Compound  Symmetry  Case  Functional  Result
Cd2SeTe  R3m  -  PET-OMAD-S (machine-learned potential)  volume per atom 31.1 A^3/atom
cadmium metastannate  Pnma  +1.5% strain applied along the [010] axis  PET-OMat-S+D3(BJ) (machine-learned potential)  energy relative to the unstrained structure 1.724 meV atom⁻¹; uniaxial stress (tension positive) 2.889 GPa